First-principles data

HSE06 gives the Sn_{Si}-Cu_{i} associate in diamond cubic Si (Fd-3m) (charge 0, spin 1/2, about C2v symmetry, nucleus: Si with 4 Si at 2.34 to 2.36 Å, 4.77 Å from the atom with the most spin, mean of 2 alike) (remark: probably depends on the cell's size) a Voronoi atomic spin population ρ of 0.020 electrons, a local s-channel spin population (PAW-sphere projection) of 0.006 electrons and a PAW-sphere p spin population of the atom of 0.005 electrons.
PBEsol on HSE06 geometries gives Nb on Hf's site next to Y on Hf's site in monoclinic HfO2 (P21/c) (charge -1, spin 1/2, about C1 symmetry, nucleus: Hf with 7 O at 2.06 to 2.25 Å, 3.44 Å from the atom with the most spin) a Voronoi atomic spin population ρ of 0.011 electrons.
DD-PBE0 on HSE06 geometries gives the Mg_{Al}-Si_{Al} associate in α-Al2O3 (charge -1, spin 1/2, about C1 symmetry, nucleus: Si with 3 O at 1.69 to 1.74 Å, part of the defect and with the most spin) (remark: this charge is never the stable one) a Voronoi atomic spin population ρ of 0.524 electrons.
HSE06 predicts that the Mg_{Si}-P_{Si} associate in beta-Si3N4 (charge 0, spin 1/2, about C1 symmetry, nucleus: Si with 4 N at 1.73 to 1.74 Å, 3.31 Å from the atom with the most spin) has a Voronoi atomic spin population ρ of -0.001 electrons, a PAW-sphere p spin population of the atom of -0.001 electrons and an integrated d spin density inside the atomic PAW sphere of 0.001 electrons.
HSE06 gives Hf on Al's site next to Y on Al's site in wurtzite AlN (P63mc) (charge 0, spin 1/2, about C1 symmetry, nucleus: Y with 5 N at 2.16 to 2.99 Å, part of the defect, 3.1 Å from the atom with the most spin) a Voronoi atomic spin population ρ of 0.217 electrons, a local s-channel spin population (PAW-sphere projection) of 0.006 electrons, a PAW-sphere p spin population of the atom of 0.073 electrons, an integrated d spin density inside the atomic PAW sphere of 0.131 electrons and a f-orbital spin population in the atom's PAW sphere of 0.011 electrons.
r2SCAN on HSE06 geometries predicts that the Ga_{Si}-H_{i} associate in zinc-blende Si0.5Ge0.5 (F-43m) (an ordered alloy, charge -1, spin 1/2, about Cs symmetry, nucleus: Ge with 4 Si at 2.39 to 2.40 Å, 5.81 Å from the atom with the most spin) (remark: this charge is never the stable one; probably depends on the cell's size) has a Voronoi atomic spin population ρ of 0.009 electrons.
r2SCAN on HSE06 geometries predicts that the B_{C}-Mg_{Si} associate in 4H-SiC (4H polytype, charge -2, spin 1/2, on the quasi-cubic site of C and the quasi-cubic site of Si, about C3v symmetry, nucleus: C with 4 Si at 1.89 to 1.91 Å, 5.23 Å from the atom with the most spin) has a Voronoi atomic spin population ρ of 0.002 electrons.
r2SCAN on HSE06 geometries gives the Ga_{Si}-S_{O} associate in α-quartz SiO2 (P3221) (charge +2, spin 1/2, about C1 symmetry, nucleus: Si with 3 O at 1.58 to 1.60 Å and 1 S at 2.35 Å, 2.35 Å from the atom with the most spin) a Voronoi atomic spin population ρ of -0.003 electrons.
HSE06 predicts that the Au_{Ga} defect in zinc-blende GaAs (charge +1, spin 3/2, about C3v symmetry, nucleus: Au with 4 As at 2.51 to 2.53 Å, part of the defect and with the most spin) (remark: the ground state is unsure) has a Voronoi atomic spin population ρ of 0.442 electrons, a local s-channel spin population (PAW-sphere projection) of -0.015 electrons, a PAW-sphere p spin population of the atom of 0.121 electrons and an integrated d spin density inside the atomic PAW sphere of 0.233 electrons.
PBEsol on HSE06 geometries predicts that the F_{O}-F_{O} associate in rutile TiO2 (charge +1, spin 1/2, about C1 symmetry, nucleus: F with 3 Ti at 2.12 to 2.14 Å, part of the defect, 6.78 Å from the atom with the most spin) (remark: this charge is never the stable one) has a Voronoi atomic spin population ρ of 0.000 electrons.
r2SCAN on HSE06 geometries gives the W_{Hf}-Y_{Hf} associate in ordered Hf0.5Zr0.5O2 (Pc) (polar orthorhombic phase, Hf and Zr in alternate (001) planes, charge 0, spin 1/2, about C1 symmetry, nucleus: Y with 7 O at 2.15 to 2.36 Å, part of the defect, 3.8 Å from the atom with the most spin) a Voronoi atomic spin population ρ of 0.002 electrons.
r2SCAN on HSE06 geometries gives the Cd_{Ga}-Mg_{Ga} associate in 3C-GaP (charge -1, spin 1/2, about Cs symmetry, nucleus: P with 4 Ga at 2.36 to 2.37 Å, 7.72 Å from the atom with the most spin) a Voronoi atomic spin population ρ of 0.032 electrons.
PBEsol on HSE06 geometries gives the P_{Si}-Ti_{Hf} associate in zircon-type HfSiO4 (charge -2, spin 1/2, about C1 symmetry, nucleus: P with 3 O at 1.56 to 1.59 Å and 1 Si at 2.30 Å, part of the defect, 2.95 Å from the atom with the most spin) a Voronoi atomic spin population ρ of 0.001 electrons.
HSE06 gives the Al_{La}-O_{i} associate in hexagonal La2O3 (charge +1, spin 1/2, about C1 symmetry, nucleus: La with 7 O at 2.34 to 2.72 Å, 4.79 Å from the atom with the most spin) a Voronoi atomic spin population ρ of 0.004 electrons, a PAW-sphere p spin population of the atom of 0.001 electrons and an integrated d spin density inside the atomic PAW sphere of 0.002 electrons.
r2SCAN on HSE06 geometries gives the Ge_{C}-O_{C} associate in cubic diamond (C) (charge +1, spin 1/2, about Cs symmetry, nucleus: C with 4 C at 1.50 to 1.55 Å, 1.5 Å from the atom with the most spin) a Voronoi atomic spin population ρ of -0.011 electrons.
r2SCAN on HSE06 geometries gives the Nb_{Zr}-V_{O} associate in monoclinic ZrO2 (P21/c) (charge 0, spin 1/2, on the O site with 4 Zr at a mean 2.21 Å, about C1 symmetry, nucleus: Zr with 6 O at 2.04 to 2.25 Å, 3.46 Å from the atom with the most spin) a Voronoi atomic spin population ρ of 0.008 electrons.
DD-PBE0 on HSE06 geometries gives the In_{Sn}-Sb_{Sn} associate in tetragonal rutile SnO2 (charge +1, spin 1/2, about Cs symmetry, nucleus: Sn with 6 O at 2.04 to 2.12 Å, 4.88 Å from the atom with the most spin, mean of 2 alike) a Voronoi atomic spin population ρ of 0.000 electrons.
DD-PBE0 on HSE06 geometries gives the In_{P} defect in zinc-blende InP (F-43m) (charge +2, spin 1, about C3v symmetry, nucleus: In with 3 P at 2.52 to 2.55 Å and 1 In at 2.85 Å, 2.85 Å from the atom with the most spin, mean of 3 alike) (remark: the ground state is unsure) a Voronoi atomic spin population ρ of 0.174 electrons.